{"compound": "Y6Mg23Au", "space_group": "No. 225", "method": "DFT (r2SCAN)", "calculated band gap with spin-orbit coupling [eV]": 0.00}
{"compound": "La5Bi2O12", "space_group": "No. 12", "method": "DFT (r2SCAN)", "calculated band gap with spin-orbit coupling [eV]": 0.00}
{"compound": "Ba2SrIr", "space_group": "No. 71", "method": "r²SCAN+rVV10", "calculated band gap with spin-orbit coupling [eV]": 0.00}
{"compound": "SrInAs", "space_group": "No. 62", "method": "hybrid DFT (HSE06)", "calculated band gap with spin-orbit coupling [eV]": 0.00}
{"compound": "Ca7Ni4Sn13", "space_group": "No. 83", "method": "DFT (r2SCAN)", "calculated band gap with spin-orbit coupling [eV]": 0.00}
{"compound": "Ni5Pt2", "space_group": "No. 15", "method": "DFT (r2SCAN)", "calculated band gap with spin-orbit coupling [eV]": 0.00}
{"compound": "Rb3Ag2HgBr9", "space_group": "P-3m1", "method": "hybrid DFT (HSE06)", "calculated band gap with spin-orbit coupling [eV]": 0.00}
{"compound": "W2P3", "space_group": "No. 12", "method": "DFT (r2SCAN)", "calculated band gap with spin-orbit coupling [eV]": 0.00}
{"compound": "ScRuSn4", "space_group": "No. 140", "method": "DFT (r2SCAN)", "calculated band gap with spin-orbit coupling [eV]": 0.00}
{"compound": "CaCuAgSn2", "space_group": "No. 119", "method": "DFT (r2SCAN)", "calculated band gap with spin-orbit coupling [eV]": 0.00}
{"compound": "CuHfZrS4", "space_group": "Imma", "method": "DFT (r2SCAN)", "calculated band gap with spin-orbit coupling [eV]": 0.00}
{"compound": "Rb2Pu2SnSe6", "space_group": "No. 12", "method": "r²SCAN+rVV10", "calculated band gap with spin-orbit coupling [eV]": 0.00}
{"compound": "KIrSi", "space_group": "No. 129", "method": "hybrid DFT (HSE06)", "calculated band gap with spin-orbit coupling [eV]": 0.00}
{"compound": "PaInBi2", "space_group": "No. 123", "method": "r²SCAN+rVV10", "calculated band gap with spin-orbit coupling [eV]": 0.00}
{"compound": "Ba2In3Sn4", "space_group": "No. 64", "method": "DFT (r2SCAN)", "calculated band gap with spin-orbit coupling [eV]": 0.00}
{"compound": "ScPtCuAu", "space_group": "No. 119", "method": "DFT (r2SCAN)", "calculated band gap with spin-orbit coupling [eV]": 0.00}
{"compound": "Mg4PtBi", "space_group": "No. 15", "method": "DFT (r2SCAN)", "calculated band gap with spin-orbit coupling [eV]": 0.00}
{"compound": "Ba4PtAu", "space_group": "No. 123", "method": "DFT (r2SCAN)", "calculated band gap with spin-orbit coupling [eV]": 0.00}
{"compound": "Sn6Se5S", "space_group": "No. 12", "method": "hybrid DFT (HSE06)", "calculated band gap with spin-orbit coupling [eV]": 0.18}
{"compound": "V4WRh5", "space_group": "No. 47", "method": "DFT (r2SCAN)", "calculated band gap with spin-orbit coupling [eV]": 0.00}
{"compound": "SrPtIn4", "space_group": "No. 51", "method": "DFT (r2SCAN)", "calculated band gap with spin-orbit coupling [eV]": 0.00}
{"compound": "BiSc6Se3", "space_group": "No. 11", "method": "DFT (r2SCAN)", "calculated band gap with spin-orbit coupling [eV]": 0.00}
{"compound": "BiCuSnTe3", "space_group": "No. 11", "method": "hybrid DFT (HSE06)", "calculated band gap with spin-orbit coupling [eV]": 0.00}
{"compound": "Yb8Si11", "space_group": "No. 44", "method": "DFT (r2SCAN)", "calculated band gap with spin-orbit coupling [eV]": 0.00}